Compound & Symmetry & System & Method & Remark & Result \\
\hline
α-Al2O3 & R-3c & interstitial Fe, charge +1, 3 unpaired electrons & PBEsol & sensitive to a small gap between the defect's levels & Fe–O bond-stretching force constant (4 nearest O neighbours) 6.3 eV/Å²; Fe–O stretching force constant for the 5th to 6th nearest O atoms 6.4 eV/Å²; Fe–Al bond-stretching force constant (2 nearest Al neighbours) 10.8 eV/Å² \\
cubic NbC & #225 & vacancy-mediated migration of Mn, on the Nb sublattice, in a pair with one Nb vacancy & optB86b-vdW on r2SCAN geometries & not checked against measurements & vacancy–solute binding energy, positive for attraction 0.17 eV \\
amorphous oxide with a metal composition of In:Ga:Zn = 3:2:1 & - & Ga atom (bonded to 4 O; 3.27 Å from the defect) at an O vacancy (charge +2; the missing O was bonded to 4 In; nearest metals In at 2.4 Å, In at 2.4 Å, In at 2.6 Å, In at 2.7 Å and Ga at 3.3 Å) & r2SCAN & not checked against measurements; a learned potential made the glass; includes a lasting rearrangement of the glass; without the cell's charged background, about 0.2 eV higher per unit of positive charge; with the core hole its sign may differ & initial-state Ga 1s binding energy relative to the average for gallium in the defect-free film 0.35 eV; initial-state ΔBE(Ga 1s) vs. the same atom without the defect 0.01 eV \\
CF$_{2}$CCHCCF on the θ-CuAl$_{2}$(101) surface terminated by Al and Cu & - & - & r2SCAN+rVV10//rev-vdW-DF2 & the same calculation in rev-vdW-DF2 missed its lab check on binding energies & adsorption Gibbs free energy ΔG$_{ads}$(T, p) at T = 200 °C and p = 10 Pa, harmonic approximation -2.60 eV; adsorption Gibbs free energy ΔG$_{ads}$(T, p) at T = 300 °C and p = 10 Pa, harmonic approximation -2.28 eV; adsorption Gibbs free energy ΔG$_{ads}$(T, p) at T = 400 °C and p = 10 Pa, harmonic approximation -1.95 eV \\
HfO2 & Pca21 & C on O's site next to Ti on Hf's site, charge +1, spin 1/2, on the O site with 3 Hf at a mean 2.10 Å, about C1 symmetry, nucleus: O with 3 Hf at 2.12 to 2.22 Å and 1 Ti at 2.19 Å, 2.91 Å from the atom with the most spin & HSE06 & this charge is never the stable one; the electron may be partly the host's own & site-projected net spin of p character (PAW sphere) 0.008 electrons \\
a-InGaZnO$_{4}$ (cooling rate 3 K/ps) & - & Zn atom (bonded to 4 O at 1.96 to 2.12 Å), defect-free, melt-quenched sample 6 & HSE06 on r2SCAN geometries & such values missed their lab check; a learned potential made the glass & C_Q(⁶⁷Zn) -20.7 MHz \\
the aqueous cleavage of the Si-O bond of SiH2(GeH3)-OH (a cluster model of SiGe) by acid hydrolysis with H3O⁺ & - & 3 further explicit waters, etchant at 1 mol/L, associative path & PBE0-D3(BJ)/SMD//B3LYP-D4 & this method missed its lab check; probably too high, as the hydronium must stay beside the bond & Gibbs energy change ΔG for forming the prereaction complex from the separated reactants at 25 °C 25.1 kJ/mol; Gibbs free energy of the intermediate (adduct) relative to the separated reactants at 25 °C 49.0 kJ/mol; ΔG(separated reactants → product complex) at 25 °C 23.4 kJ/mol \\
monoclinic Ga$_{2}$O$_{3}$ & - & Ta substitutional on Ga, Ga site surrounded by 6 O atoms averaging 2.00 Å away, m$_{tot}$(q = +2) = 0 μB, m$_{tot}$(q = +1) = 1 μB & HSE06 & the host also self-traps holes; from an extrapolated curve; such barriers missed their lab check, and real ones can be far lower & Marcus activation energy for hole capture by the defect in charge state +1 1.90 eV \\
reaction Cu(iPr-amd)* → Cu* + iPr-amd* on Al/Cu-terminated η2-CuAl(001) (axes b < c < a) & - & iPr-amd: N,N'-diisopropylacetamidinate & RPBE//rev-vdW-DF2 & this method puts whole depositions too far uphill & reaction energy for separately adsorbed reactants and products -0.18 eV \\
gaseous PMe2 & - & name: dimethylphosphorus & binary-encounter-Bethe (BEB) theory on G0W0 levels//ωB97X-D3(BJ) & this method missed its lab check & maximum total electron-impact ionization cross section 10.5 Å² \\
W diffusion along the coincidence interface of Ru(0001) with two sheets of graphene & - & supercell with 13:16 surface unit cells, rotation angle 13.9°, in-plane strains in graphene of -1% and -1% & RPBE+D4 & the same calculation in r2SCAN missed its lab check; an idealized interface; its electronic state is unsure; its dispersion energy is unsure & E$_{seg}$ relative to the most stable bulk Ru site (negative = bound) -0.38 eV \\
isolated Ir atom dissolved in a-SiOC (9% C, no H) & - & charge q = +3, E$_{F}$ − E$_{VBM}$ = E$_{g}$/2, mean of the per-cell minimum-energy sites & PBEsol on r2SCAN geometries & not checked against measurements; the glass is a bond-switching model & solution energy relative to bulk Ir 8.29 eV; incorporation energy relative to an isolated Ir atom -0.09 eV \\
6-cation-layer (0001) free-standing slab of La$_{2}$O$_{3}$ in the hexagonal P-3m1 phase & - & indexed on a 3.9 × 3.9 × 6.1 Å cell, 2×2 cell, bare, doped with 1 Hf for La and 1 N for O per 53 Å² cell, dopants in the outermost cation layer & r2SCAN+rVV10 & not checked against measurements; includes a lasting rearrangement of the host & mean effective coordination number (ECoN) of Hf 4.0; average Hf bond length 1.966 Å; average Bader charge on the hafnium atoms 2.31 e; ⟨N$_{cat}$⟩ of N 4; average N bond length 2.390 Å; average Bader charge on the nitrogen atoms -1.74 e \\
amorphous In-Ga oxide (In:Ga = 1:2) & - & In atom (neighbours O at 2.06, 2.18, 2.20, 2.20 and 2.31 Å; nearest metal Ga at 2.99 Å; 3.96 Å from the defect) at an O vacancy (charge +2; the missing O was bonded to 3 In and 1 Ga; nearest metals In at 2.3 Å, In at 2.3 Å, Ga at 2.5 Å, In at 2.9 Å and Ga at 3.6 Å) & r2SCAN & such values missed their lab check, which had only other elements; a learned potential made the glass; includes a lasting rearrangement of the glass & C_Q (e²qQ/h) of ¹¹⁵In -260 MHz; EFG asymmetry parameter η 0.40 \\
dissociation of adsorbed cyclo[C(CH$_{3}$)CH$_{2}$CH$_{2}$CH$_{2}$CH$_{2}$] into adsorbed cyclo[C(CH$_{3}$)CH$_{2}$CH$_{2}$CH$_{2}$CH] and adsorbed H on the Si-terminated (210) surface of HfSi (cell axes ordered b < c < a) & - & - & optB88-vdW//rev-vdW-DF2 & the same calculation in rev-vdW-DF2 missed its lab check & forward activation barrier from the adsorbed reactant 0.45 eV \\
diffusion of the pair of substitutional Zr and a vacancy on Al sites in bulk CsCl-type IrAl & - & - & r2SCAN & not checked against measurements & migration barrier E$_{m}$ 3.34 eV \\